DFT results

formula, space group, system, theory, theoretical E_gap [eV]
AgCl6CoRb2, "P-3m1, no. 164", "(10-10) surface, 11.8 Å thick", r²SCAN, 1.13
BiSe5Y6, "C2/m, no. 12", "(010) surface, 18.4 Å thick", GGA-PBEsol, 0.00